Task: estimate the DFT-PBE result for MnHg2S3 (I-4m2) (+1% biaxial strain in the (100) plane).
Answer: net moment 0.0 μB/atom

Q: What does DFT-r2SCAN give for AgMn2BiO4 (P4/nmm, #129)?
A: The net moment is 0.0 μB/atom.

Q: What does DFT-r2SCAN give for FeSbO4 (Cmmm, #65) (-1.2% uniaxial strain along [010])?
A: The net moment is 0.0 μB/atom.

Q: What does DFT-PBEsol give for PtCoPd (Imm2, #44) (on the lattice of FeCoPd)?
A: The net moment is 0.9 μB/atom.

Task: estimate the revPBE result for CrFe3O6 (R3, #146).
Answer: net moment 0.2 μB/atom

Q: What does HSEsol give for a sheet of Cr2IBr5?
A: The net moment is 0.8 μB/atom.

Q: What does DFT-r2SCAN give for κ-Fe3AlC (Pm-3m)?
A: The net moment is 1.2 μB/atom.

Measurements on BiFeO3 (perovskite) find a saturation moment per atom of 0.01 μB (in a saturating field, 5 K, weak ferromagnetism of canted antiferromagnet, epitaxial film, SQUID magnetometry).
Q: What does DFT-PBE give for BiFeO3 (C2/m) (remark: not the ground state)?
A: The net moment is 0.6 μB/atom.

Q: What does PBE+U give for Mn2ZrTiO6 (R3, #146) (+0.5% uniaxial strain along [1-100])?
A: The net moment is 0.0 μB/atom.

Q: What does DFT-PBE give for a 2D slab of CrTe2 (+1.6% uniaxial strain along a shortest lattice vector, other dimensions held)?
A: The net moment is 0.8 μB/atom.

Q: What does DFT-PBE give for RuCo3Si4 (R3) (+3% biaxial strain in the (0001) plane, other dimensions held)?
A: The net moment is 0.1 μB/atom.

Q: What does HSE06@PBE give for K3MoCl6 (Fm-3m)?
A: The net moment is 0.3 μB/atom.